Simulation summary

With rev-vdW-DF2//r2SCAN+rVV10, we obtain for the etch step (*C)SiH3 + H(g) → *C• + SiH4(g) (H• breaking the last Si-C back bond, from the Si side; once the site has reacted with 2 H2) on 4H-SiC(0001) with a single hydrogen atom chemisorbed on each first-layer Si atom (in-plane cell area of 0.98 nm²) (remark: r2SCAN+rVV10 missed its lab check on barriers; a lower path may exist; on the hexagonally stacked one of this polytype's two terraces; other bonds change too; semilocal DFT tends to lower or remove radicals' barriers) an activation barrier (from the adsorbed state) of -0.03 eV, a transition-state energy (relative to the separated reactants) of -0.11 eV and an overall barrier (largest rise from any state to a later one, desorption included) of 0.28 eV. Calculations on the V_N–He complex in titanium nitride (TiN) (Fm3̄m) (He coordination: 3 Ti + 3 N) with RPBE on rescaled r2SCAN geometries (remark: not checked against measurements) yield a binding energy of interstitial He to the vacancy (positive if they attract, without zero-point energy) of 1.55 eV and a binding energy of interstitial He to the vacancy (positive if they attract, with zero-point energy from r2SCAN) of 1.61 eV. Calculations on an O atom (neighbours Ga at 1.90 Å (which has 4 O), Zn at 1.95 Å (5 O), In at 2.07 Å (4 O); 2.65 Å from the defect) at an O vacancy holding one H (charge +1; as H on metal; the missing O was bonded to 4 In; nearest metals In at 2.2 Å, In at 2.3 Å, In at 2.5 Å, In at 2.5 Å and Ga at 3.5 Å) in InGaZnO₄ in a low-density amorphous state at 5.53 g/cm³ with HSE06 ΔSCF on r2SCAN geometries (remark: not checked against measurements; a learned potential made the glass; without the cell's charged background, about 0.2 eV higher per unit of positive charge) yield a core-level O 1s binding-energy shift (relative to its element's mean in the defect-free film) of 0.46 eV. With ωB97X-D3(BJ), we obtain for gaseous Ta(OMe)2⁺ (triplet, cation of: dimethoxotantalum) (remark: a ground state's spin is unsure) a zero-point energy of 2.297 eV. Calculations on the reaction O-Hf(MeCp)2(OMe)* + H2O → O-Hf(MeCp)(OH)(OMe)* + MeCpH (co-reactant's ligand exchange; following O-H* + Hf(MeCp)2Me(OMe) → O-Hf(MeCp)2(OMe)* + CH4; the grafted Hf is bonded to one O of the surface) on α-cristobalite SiO₂(101) with single silanols (one OH per surface Si) at 4.9 per nm² (surface supercell of 1.63 nm²) with transition-state theory on HSE06-D3(BJ)//r2SCAN+rVV10 (remark: r2SCAN+rVV10 missed its lab check on barriers; a higher saddle may lie on the way) yield a log10 of the rate constant of crossing the barrier in s⁻¹ (from the adsorbed state, 300 °C) of 2.8 and a log10 of the rate constant of crossing the barrier in s⁻¹ (from the adsorbed state, 400 °C) of 4.3. Calculations on the gas-phase dissociation InH3(CO)⁺ (in loosely held pieces) → InH2(CO)⁺ + H with ωB97M-V//ωB97X-D3(BJ) (remark: not checked against measurements) yield a dissociation energy at 0 K of 0.06 eV. Calculations on the reaction SiH3N(CH3)2* → SiH2N(CH3)2* + H* on Si-terminated TiSi(210) (axes b < c < a) with optB88-vdW//rev-vdW-DF2 (remark: not checked against measurements) yield a reaction energy (each species adsorbed separately) of -0.20 eV. Calculations on the gas-phase dissociation Ru(dmbd)(CO)2 → Ru(CO)2 + dmbd (dmbd: 2,3-dimethylbutadiene) with B2GP-PLYP-D3(BJ)//ωB97X-D3(BJ) (remark: not checked against measurements) yield a bond dissociation energy at 0 K of 2.93 eV. Calculations on an individual ruthenium adatom on a two-monolayer pseudomorphic iridium film on Rh(111) with r2SCAN+rVV10 (remark: not checked against measurements; the program warned about an electronic state; functionals disagree on its spin; the slab's magnetism may be an artefact; the added element's arrangement is assumed) yield a hopping diffusion barrier in the easiest direction of 0.226 eV. Calculations on an O atom (bonded to 4 In; 3.68 Å from the defect) at an O vacancy holding one H (charge +1; as H on metal; the missing O was bonded to 4 In; nearest metals In at 2.2 Å, In at 2.2 Å, In at 2.3 Å, In at 2.3 Å and In at 3.4 Å) in amorphous mixed oxide of indium, gallium and zinc in the atomic proportions 10:1:1 with DFT (r2SCAN) (remark: not checked against measurements; a learned potential made the glass; without the cell's charged background, about 0.2 eV higher per unit of positive charge; with the core hole its sign may differ) yield an initial-state O 1s binding-energy shift (relative to its element's mean in the defect-free film) of -0.18 eV and an initial-state O 1s binding-energy shift (relative to the same atom without the defect) of -0.14 eV. Calculations on an O atom (bonded to 1 In and 2 Ga; 3.90 Å from the defect) at an O vacancy (charge 0; the missing O was bonded to 1 In and 2 Ga; nearest metals Ga at 1.6 Å, Ga at 1.7 Å, In at 2.0 Å, Ga at 3.0 Å and Ga at 3.3 Å) in amorphous mixed oxide of indium, gallium and zinc in the atomic proportions 1:4:1 with LAK on r2SCAN geometries (remark: such values missed their lab check; a learned potential made the glass; the sign means little, as η is near 1) yield a quadrupole coupling C_Q of ¹⁷O of -2.08 MHz. With ωB97M-V//ωB97X-D3(BJ), we obtain for gaseous TaF3 (name: tantalum trifluoride) a change in the cation's energy on relaxing from the neutral's geometry of -0.11 eV and a change in the anion's energy on relaxing from the neutral's geometry of -0.42 eV. With PBEsol on HSE06 geometries, we obtain for a substitutional Zn impurity at the In site (ZnIn) in bixbyite indium oxide (Ia3̄) (charge +1, spin 1, on the In site with 6 O at a mean 2.19 Å, about C2 symmetry, nucleus: In with 6 O at 2.13 to 2.29 Å, 4.79 Å from the atom with the most spin, mean of 2 alike) (remark: a lower, rearranged state exists) a net spin on the atom (in its Voronoi cell) of 0.002 electrons. Calculations on adsorbed SiH₂Br₂ on Mo(321) with r2SCAN+rVV10//rev-vdW-DF2 (remark: the same calculation in rev-vdW-DF2 missed its lab check on binding energies; some starts fell apart, so it may be short-lived) yield a harmonic free energy of adsorption at 10 Pa (200 °C) of 0.07 eV, a harmonic free energy of adsorption at 10 Pa (300 °C) of 0.32 eV and a harmonic free energy of adsorption at 10 Pa (400 °C) of 0.56 eV. Calculations on a single Mo adatom on Cu-substituted W(110) (Cu in 1/4 of the top layer) with r2SCAN+rVV10 (remark: this method missed its lab check on metal adatoms; the added element's arrangement is assumed) yield an adsorption energy from the free atom (negative if bound) of -5.142 eV. Calculations on a complex of a substitutional Mg impurity at the Hf site and a vacant O site (MgHf–VO) in hafnium oxide (HfO₂) (Pca2₁) (most stable configuration of each charge state) with hybrid DFT (HSE06) (remark: not checked against measurements) yield a relaxation volume (charge 0) of 0.3 Å³, a slope of the formation energy with tensile biaxial strain in the (001) plane (charge 0) of 57 meV/% and a slope of the formation energy with tensile strain under uniaxial stress along [100] (charge 0) of 31 meV/%. With DD-PBE0 on HSE06 geometries, we obtain for a complex of substitutional B and substitutional Zn (BSi–ZnSi) in diamond cubic silicon (charge 0, spin 1/2, about Cs symmetry, nucleus: Si with 3 Si at 2.33 to 2.36 Å and 1 Zn at 2.34 Å, 4.02 Å from the atom with the most spin) (remark: the ground state is unsure; probably depends on the cell's size; rough, as it's sensitive to the k-mesh; the isotropic part lacks core polarization) an isotropic ²⁹Si hyperfine coupling a of 11.2 MHz and an axial ²⁹Si hyperfine coupling b (A∥ = a + 2b) of -1.54 MHz. Calculations on SiN(CH₃)₂ on the mixed cobalt/silicon-terminated CoSi (100) surface with RPBE//rev-vdW-DF2 (remark: the same calculation in rev-vdW-DF2 missed its lab check) yield a formation energy (against CH4(g), NH3(g), SiH4(g) and H2(g)) of 2.09 eV. With r2SCAN+rVV10//rev-vdW-DF2, we obtain for Mo–ring bond cleavage on Si-terminated Mo₃Si(110) (Mo(cyclo[CCHCHCHCH])* → Mo* + cyclo[CCHCHCHCH]*) (remark: the same calculation in rev-vdW-DF2 missed its lab check; a much lower path may exist) an activation barrier from the adsorbed reactant of 2.69 eV. Calculations on the gas-phase dissociative electron attachment e⁻ + Ti(NMe2)(OH)2 → Ti(OH)2 + NMe2⁻ with B2GP-PLYP-D3(BJ)//ωB97X-D3(BJ) (remark: not checked against measurements) yield a thermochemical threshold energy at 0 K of 3.08 eV. With HSE06 on r2SCAN geometries, we obtain for heavily doped InGaZnO₄ (R3m) in which 1.4×10²¹ tin atoms per cm³ replace 11.1% of the gallium atoms (Ga and Zn on separate crystal planes, periodically arranged neutral dopants, cell fixed to the undoped r2SCAN one, spin-orbit interaction omitted) (remark: not checked against measurements) a Fermi level above the conduction band edge (undoped host with as many electrons in rigid bands) of 1.329 eV and a density of states at the Fermi level (undoped host with as many electrons in rigid bands) of 2e+21 per eV per cm³. With RPBE + a Boltzmann size-effect model, we obtain for LuNi2Si2 (I4/mmm) (averaged over orientations, single crystal with fully diffuse surfaces) (remark: not checked against measurements; its bulk resistivity comes from a calculation that missed its lab check) a thin-film resistivity at 295 K (5 nm thick) of 29.0 μΩ cm, a thin-film resistivity at 295 K (10 nm thick) of 23.6 μΩ cm, a thin-film resistivity at 295 K (20 nm thick) of 20.8 μΩ cm and a thin-film resistivity at 295 K (50 nm thick) of 19.2 μΩ cm. Calculations on a vacant Ru site (VRu) in Ru₂Si (Pnma) with r2SCAN + transition-state theory with r2SCAN vibrations (remark: this method missed its lab check on diffusion in compounds) yield a log10 of the defect's own diffusion coefficient in cm²/s at 300 °C (along a) of -17.0. With ωB97X-D3(BJ), we obtain for the pre-reactive complex for MoCl₅ + B(OH)(OSiH₃)₂ → Mo(OB(OSiH₃)₂)Cl₄ + HCl (gas phase) (doublet; second reactant: a molecular model of boron's hydroxyl; surface modeled: silica) a H-Cl distance (bond that the reaction forms) of 2.88 Å and a H-Cl Mayer bond order (bond that the reaction forms) of 0.00.